Computed values

| formula | space group | theory | result | measured |
|---|---|---|---|---|
| cubic Sc$_{2}$BeZn | Fm-3m | r2SCAN | theoretical density 3.94 g/cm³; cohesive energy per atom 3.55 eV per atom; DOS at the Fermi level 0.709 per eV per atom | - |
| hexagonal LaPtPb | P-62m | r2SCAN | theoretical density 11.95 g/cm³; ΔE vs. competing phases -46 meV per atom; DOS at the Fermi level 0.39 per eV per atom | - |
| cubic CuAl | Pm-3m | PBEsol | theoretical density 5.83 g/cm³; DOS at the Fermi level 0.30 per eV per atom | CuAl (η, C2/m): density 5.31 g/cm³ |
| monoclinic Ca$_{7}$Hg$_{5}$O$_{6}$Br$_{12}$ | Pm | r2SCAN | theoretical density 5.09 g/cm³; ΔE vs. competing phases 19 meV per atom; cohesive energy per atom 3.48 eV per atom | - |